Relaxed structures from a DFT study of these cases:
- a layer of atomic O on the Al/Ru-terminated RuAl(110) surface; 5.3 O atoms/nm²
- subsurface interstitial O under the Al/Ru-terminated RuAl(110) surface
- inward diffusion of O at the Al/Ru-terminated RuAl(110) surface
- outward diffusion of O at the Al/Ru-terminated RuAl(110) surface
- the transition state for diffusion of O into the Al/Ru-terminated RuAl(110) surface

They can include metastable forms, forms that only their symmetry keeps from distorting, and reference structures, such as a clean host or a free molecule. Many lattices were held, and may come from another functional. Learned potentials proposed many of the starting structures, and made any amorphous part.

A slab (36 Al, 4 O and 36 Ru atoms), relaxed in rev-vdW-DF2 with the first 24 atoms held:
76
Lattice="8.9748 0 0 -2.9916 8.4615 0 0 0 24.1" pbc="T T F"
Ru 4.487 0 5.5
Al 1.994 0.705 5.5
Ru -0.499 1.41 5.5
Al 5.983 2.115 5.5
Ru 3.49 2.821 5.5
Al 0.997 3.526 5.5
Ru -1.496 4.231 5.5
Al 4.986 4.936 5.5
Ru 2.493 5.641 5.5
Al 0 6.346 5.5
Ru -2.493 7.051 5.5
Al 3.989 7.756 5.5
Al 0 0 7.615
Ru 6.482 0.705 7.615
Al 3.989 1.41 7.615
Ru 1.496 2.115 7.615
Al -0.997 2.821 7.615
Ru 5.485 3.526 7.615
Al 2.992 4.231 7.615
Ru 0.499 4.936 7.615
Al -1.994 5.641 7.615
Ru 4.487 6.346 7.615
Al 1.994 7.051 7.615
Ru -0.499 7.756 7.615
Ru 4.481 0 9.729
Al 1.987 0.707 9.712
Ru -0.498 1.409 9.736
Al 5.984 2.113 9.692
Ru 3.485 2.817 9.731
Al 0.993 3.522 9.716
Ru -1.494 4.237 9.734
Al 4.981 4.937 9.682
Ru 2.49 5.639 9.729
Al -0.002 6.343 9.707
Ru 6.481 7.049 9.733
Al 3.985 7.755 9.701
Ru 6.49 0.717 11.8
Ru 1.507 2.116 11.844
Ru 5.481 3.539 11.783
Ru 0.517 4.955 11.839
Ru 4.49 6.324 11.799
Ru -0.492 7.752 11.829
Al 3.996 1.401 11.861
Al -0.979 2.835 11.852
Al 2.991 4.227 11.862
Al -1.976 5.647 11.87
Al 2.001 7.07 11.86
Al -2.982 8.46 11.852
Al 6.01 2.17 13.804
Al 5.075 4.947 13.84
Al 4.023 7.74 13.805
Al 2.018 0.68 13.9
Al 0.987 3.528 13.925
Al -0.02 6.366 13.926
Ru 4.537 0.021 14.049
Ru -0.497 1.408 13.988
Ru 3.478 2.766 14
Ru -1.491 4.216 14.009
Ru 2.433 5.668 13.991
Ru 6.45 7.066 14.012
O 3.915 4.587 15.311
Ru 6.3 0.654 15.828
Ru 1.403 2.034 15.931
Ru 5.587 3.299 16.018
Ru 0.453 4.953 15.992
Ru 4.403 6.576 15.986
Ru -0.555 7.748 16.004
Al 6.949 5.614 16.086
Al 7.965 2.827 16.253
Al 5.916 8.444 16.305
Al 3.829 1.374 16.354
Al 1.842 7.092 16.367
Al 2.78 4.011 16.681
O -0.209 1.528 17.253
O 2.358 5.633 17.292
O 3.971 2.873 17.403

A slab (36 Al, 4 O and 36 Ru atoms), relaxed in rev-vdW-DF2 with the first 24 atoms held:
76
Lattice="8.9748 0 0 -2.9916 8.4615 0 0 0 24.1" pbc="T T F"
Ru 4.487 0 5.5
Al 1.994 0.705 5.5
Ru -0.499 1.41 5.5
Al 5.983 2.115 5.5
Ru 3.49 2.821 5.5
Al 0.997 3.526 5.5
Ru -1.496 4.231 5.5
Al 4.986 4.936 5.5
Ru 2.493 5.641 5.5
Al 0 6.346 5.5
Ru -2.493 7.051 5.5
Al 3.989 7.756 5.5
Al 0 0 7.615
Ru 6.482 0.705 7.615
Al 3.989 1.41 7.615
Ru 1.496 2.115 7.615
Al -0.997 2.821 7.615
Ru 5.485 3.526 7.615
Al 2.992 4.231 7.615
Ru 0.499 4.936 7.615
Al -1.994 5.641 7.615
Ru 4.487 6.346 7.615
Al 1.994 7.051 7.615
Ru -0.499 7.756 7.615
Ru 4.49 0.005 9.739
Al 1.996 0.71 9.706
Ru -0.495 1.412 9.725
Al 5.991 2.117 9.698
Ru 3.499 2.817 9.738
Al 1.003 3.528 9.702
Ru -1.496 4.233 9.725
Al 4.986 4.937 9.713
Ru 2.5 5.646 9.736
Al 0.008 6.344 9.693
Ru -2.491 7.049 9.721
Al 3.993 7.756 9.706
Al 8.97 0.003 11.828
Ru 6.463 0.71 11.815
Ru 1.499 2.127 11.812
Al -0.998 2.824 11.838
Ru 5.467 3.504 11.827
Ru 0.5 4.946 11.805
Al 6.965 5.63 11.838
Ru 4.479 6.348 11.828
Ru -0.495 7.74 11.8
Al 3.972 1.407 11.898
Al 2.988 4.233 11.868
Al 1.999 7.046 11.898
Al 1.948 0.676 13.831
Ru 8.473 1.407 13.948
Al 5.949 2.073 13.905
Al 0.927 3.544 13.872
Al 4.955 4.931 13.89
Al -0.004 6.318 13.886
Ru 6.455 7.04 13.949
Al 3.939 7.764 13.895
Ru 7.434 4.223 13.969
Ru 2.503 5.612 14.047
Ru 1.458 8.456 14.043
Ru 3.457 2.839 14.084
Ru 1.674 2.142 15.847
Ru -0.377 7.835 15.924
Ru 6.563 0.713 15.982
Ru 5.727 3.619 15.991
Ru 0.556 4.96 15.973
Al -1.765 5.749 16.034
Ru 4.73 6.436 15.997
Al 0.146 0.086 16.164
Al -0.821 2.832 16.154
Al 2.135 7.07 16.238
Al 4.168 1.475 16.29
Al 2.992 4.218 16.817
O 8.25 1.325 17.201
O 4.644 4.817 17.173
O 3.099 2.509 17.368
O 1.988 5.606 17.355

A slab (36 Al, 4 O and 36 Ru atoms), relaxed in rev-vdW-DF2 with the first 24 atoms held:
76
Lattice="8.9748 0 0 -2.9916 8.4615 0 0 0 24.1" pbc="T T F"
Ru 4.487 0 5.5
Al 1.994 0.705 5.5
Ru -0.499 1.41 5.5
Al 5.983 2.115 5.5
Ru 3.49 2.821 5.5
Al 0.997 3.526 5.5
Ru -1.496 4.231 5.5
Al 4.986 4.936 5.5
Ru 2.493 5.641 5.5
Al 0 6.346 5.5
Ru -2.493 7.051 5.5
Al 3.989 7.756 5.5
Al 0 0 7.615
Ru 6.482 0.705 7.615
Al 3.989 1.41 7.615
Ru 1.496 2.115 7.615
Al -0.997 2.821 7.615
Ru 5.485 3.526 7.615
Al 2.992 4.231 7.615
Ru 0.499 4.936 7.615
Al -1.994 5.641 7.615
Ru 4.487 6.346 7.615
Al 1.994 7.051 7.615
Ru -0.499 7.756 7.615
Al 1.988 0.706 9.713
Ru -0.498 1.407 9.735
Al 5.984 2.113 9.691
Ru 3.484 2.816 9.732
Al 0.993 3.522 9.715
Ru -1.493 4.236 9.732
Al 4.982 4.937 9.683
Ru 2.491 5.64 9.73
Al -0.002 6.343 9.706
Ru 6.481 7.048 9.732
Al 3.986 7.755 9.702
Ru 1.489 8.461 9.73
Ru 6.488 0.718 11.799
Ru 1.505 2.116 11.843
Al -0.98 2.834 11.847
Ru 5.478 3.536 11.782
Ru 0.518 4.956 11.839
Ru 4.49 6.321 11.799
Ru -0.492 7.748 11.831
Al 3.994 1.399 11.863
Al 2.989 4.227 11.863
Al -1.979 5.645 11.867
Al 2.003 7.069 11.862
Al -2.982 8.458 11.851
Al 6.004 2.168 13.805
Al 5.067 4.942 13.847
Al 4.02 7.742 13.8
Al 2.015 0.68 13.897
Al 0.98 3.531 13.927
Al -0.024 6.355 13.929
Ru -0.498 1.409 13.985
Ru 3.473 2.769 14.001
Ru 7.477 4.213 13.996
Ru 2.435 5.666 14
Ru 6.45 7.064 14.009
Ru 4.532 0.015 14.054
O 3.901 4.599 15.335
Ru 6.294 0.649 15.825
Ru 1.404 2.033 15.928
Ru 5.574 3.306 16.012
Ru 0.455 4.951 15.998
Ru 4.422 6.586 15.976
Ru -0.555 7.748 16
Al 6.957 5.603 16.078
Al 7.957 2.828 16.233
Al 5.919 8.456 16.316
Al 3.829 1.372 16.358
Al 1.847 7.083 16.379
Al 2.772 4.005 16.697
O -0.212 1.545 17.251
O 2.273 5.6 17.315
O 3.967 2.869 17.411

A slab (36 Al, 4 O and 36 Ru atoms), relaxed in rev-vdW-DF2 with the first 24 atoms held:
76
Lattice="8.9748 0 0 -2.9916 8.4615 0 0 0 24.1" pbc="T T F"
Ru 4.487 0 5.5
Al 1.994 0.705 5.5
Ru -0.499 1.41 5.5
Al 5.983 2.115 5.5
Ru 3.49 2.821 5.5
Al 0.997 3.526 5.5
Ru -1.496 4.231 5.5
Al 4.986 4.936 5.5
Ru 2.493 5.641 5.5
Al 0 6.346 5.5
Ru -2.493 7.051 5.5
Al 3.989 7.756 5.5
Al 0 0 7.615
Ru 6.482 0.705 7.615
Al 3.989 1.41 7.615
Ru 1.496 2.115 7.615
Al -0.997 2.821 7.615
Ru 5.485 3.526 7.615
Al 2.992 4.231 7.615
Ru 0.499 4.936 7.615
Al -1.994 5.641 7.615
Ru 4.487 6.346 7.615
Al 1.994 7.051 7.615
Ru -0.499 7.756 7.615
Al 1.994 0.71 9.719
Ru -0.494 1.414 9.729
Al 5.984 2.124 9.674
Ru 3.488 2.82 9.739
Al 1.001 3.527 9.718
Ru -1.491 4.236 9.732
Al 4.985 4.94 9.697
Ru 2.496 5.642 9.736
Al 0.004 6.345 9.702
Ru -2.488 7.05 9.732
Al 3.995 7.746 9.692
Ru 1.491 8.46 9.729
Ru 6.476 0.719 11.75
Ru 1.497 2.118 11.844
Ru 5.469 3.511 11.788
Ru 0.492 4.955 11.831
Ru 4.488 6.34 11.81
Ru -0.512 7.733 11.833
Al -2.99 8.458 11.847
Al 3.964 1.404 11.866
Al -0.99 2.832 11.862
Al 2.983 4.227 11.879
Al 6.968 5.632 11.868
Al 1.99 7.042 11.877
Al 6.024 2.051 13.791
Al 3.871 7.829 13.778
Al 1.973 0.658 13.925
Al 0.921 3.591 13.886
Al 4.973 4.903 13.851
Al -0.005 6.318 13.947
Ru -0.461 1.404 13.978
Ru 7.409 4.225 14.016
Ru 6.41 7.042 14.036
Ru 1.45 8.459 13.98
Ru 3.514 2.804 14.064
Ru 2.549 5.622 14.07
Ru 1.746 2.327 15.861
Ru 5.479 3.192 15.916
Ru 4.727 6.836 15.856
Ru 6.501 0.756 15.992
Ru -0.548 7.689 16.036
Al -0.818 2.902 16.084
Ru 0.522 4.996 16.075
Al 6.978 5.513 16.17
Al 2.038 7.135 16.179
Al 3.971 1.177 16.308
Al 0.217 0.367 16.37
Al 3.318 4.567 16.505
O 5.188 5.061 16.886
O 3.57 2.845 17.08
O 8.097 1.516 17.269
O 2.166 5.681 17.297

A slab (36 Al, 4 O and 36 Ru atoms), relaxed in rev-vdW-DF2 with the first 24 atoms held:
76
Lattice="8.9748 0 0 -2.9916 8.4615 0 0 0 24.1" pbc="T T F"
Ru 4.487 0 5.5
Al 1.994 0.705 5.5
Ru -0.499 1.41 5.5
Al 5.983 2.115 5.5
Ru 3.49 2.821 5.5
Al 0.997 3.526 5.5
Ru -1.496 4.231 5.5
Al 4.986 4.936 5.5
Ru 2.493 5.641 5.5
Al 0 6.346 5.5
Ru -2.493 7.051 5.5
Al 3.989 7.756 5.5
Al 0 0 7.615
Ru 6.482 0.705 7.615
Al 3.989 1.41 7.615
Ru 1.496 2.115 7.615
Al -0.997 2.821 7.615
Ru 5.485 3.526 7.615
Al 2.992 4.231 7.615
Ru 0.499 4.936 7.615
Al -1.994 5.641 7.615
Ru 4.487 6.346 7.615
Al 1.994 7.051 7.615
Ru -0.499 7.756 7.615
Al 1.971 0.706 9.696
Al 5.976 2.111 9.692
Ru 3.487 2.841 9.711
Al 0.989 3.526 9.71
Ru 7.466 4.232 9.75
Al 4.985 4.946 9.714
Ru 2.499 5.647 9.726
Al 0.001 6.335 9.698
Ru -2.487 7.049 9.732
Al 4 7.753 9.721
Ru 1.51 8.439 9.704
Ru 8.467 1.407 9.752
Al 3.808 1.328 11.637
Ru 6.52 0.696 11.848
Ru 5.495 3.566 11.833
Al 2.978 4.251 11.844
Ru 0.509 4.954 11.829
Ru -0.503 7.718 11.833
Ru 1.495 2.134 11.854
Al -0.969 2.839 11.879
Al 6.978 5.646 11.88
Ru 4.497 6.351 11.852
Al 2.003 7.036 11.862
Al -2.974 8.453 11.859
O 4.954 1.788 12.982
Al 2.01 0.662 13.901
Al 0.967 3.575 13.917
Al 0.017 6.341 13.939
Ru -0.411 1.405 13.996
Ru -1.463 4.259 13.988
Al 5.033 4.951 13.971
Ru 2.534 5.626 14.041
Ru -2.49 7.066 14.023
Al 4.01 7.778 13.964
Ru 1.524 8.415 14.047
Ru 3.464 2.873 14.066
Al 6.234 2.173 14.227
Ru 1.74 2.212 15.895
Ru 0.577 4.997 16.043
Ru 4.724 6.459 15.988
Ru -0.386 7.784 16.015
Ru 6.6 0.685 16.122
Ru 5.543 3.591 16.084
Al -1.857 5.626 16.11
Al -0.835 2.907 16.164
Al 2.138 7.12 16.239
Al 0.204 0.135 16.251
Al 4.167 1.335 16.323
Al 3.128 4.42 16.395
O 8.286 1.414 17.233
O 3.658 2.868 17.193
O 2.185 5.65 17.327

A slab (36 Al, 4 O and 36 Ru atoms), relaxed in rev-vdW-DF2 with the first 24 atoms held:
76
Lattice="8.9748 0 0 -2.9916 8.4615 0 0 0 24.1" pbc="T T F"
Ru 4.487 0 5.5
Al 1.994 0.705 5.5
Ru -0.499 1.41 5.5
Al 5.983 2.115 5.5
Ru 3.49 2.821 5.5
Al 0.997 3.526 5.5
Ru -1.496 4.231 5.5
Al 4.986 4.936 5.5
Ru 2.493 5.641 5.5
Al 0 6.346 5.5
Ru -2.493 7.051 5.5
Al 3.989 7.756 5.5
Al 0 0 7.615
Ru 6.482 0.705 7.615
Al 3.989 1.41 7.615
Ru 1.496 2.115 7.615
Al -0.997 2.821 7.615
Ru 5.485 3.526 7.615
Al 2.992 4.231 7.615
Ru 0.499 4.936 7.615
Al -1.994 5.641 7.615
Ru 4.487 6.346 7.615
Al 1.994 7.051 7.615
Ru -0.499 7.756 7.615
Al 6.024 2.009 9.646
Al 4.95 5.04 9.648
Al 2.015 0.722 9.715
Ru -0.468 1.403 9.74
Al 1.001 3.526 9.715
Ru 2.472 5.66 9.736
Al -0.019 6.332 9.692
Ru -2.487 7.076 9.736
Al 3.992 7.762 9.736
Ru 1.489 8.433 9.732
Ru 3.532 2.836 9.779
Ru 7.436 4.212 9.775
Ru 5.476 3.517 11.539
Ru 0.451 4.955 11.822
Ru -0.506 7.73 11.83
Al -0.001 0.005 11.876
Ru 6.483 0.724 11.864
Al 3.99 1.326 11.88
Ru 1.544 2.122 11.854
Al -0.942 2.775 11.881
Al 2.925 4.291 11.87
Al 6.96 5.691 11.89
Ru 4.482 6.332 11.862
Al 1.996 7.053 11.906
O 5.388 3.476 13.517
Al 1.977 0.621 13.907
Al 0.889 3.572 13.894
Ru -0.464 1.4 14.026
Ru 2.465 5.611 14.047
Al -0.039 6.336 13.955
Ru 6.453 7.055 14.025
Al 3.949 7.761 13.969
Ru 1.474 8.456 14.041
Al 6.051 1.898 14.125
Ru 3.381 2.791 14.096
Ru 7.431 4.222 14.064
Al 4.887 5.117 14.113
Ru 1.74 2.22 15.856
Ru 0.535 4.977 16.016
Ru 4.683 6.51 16.098
Ru -0.439 7.774 16.056
Ru 6.591 0.677 16.165
Al -0.864 2.87 16.202
Al -1.911 5.655 16.172
Al 2.08 7.105 16.236
Al 0.194 0.146 16.265
Al 4.162 1.322 16.318
Ru 5.631 3.567 16.251
Al 3.15 4.457 16.45
O 3.636 2.864 17.182
O 8.279 1.39 17.279
O 2.108 5.634 17.338
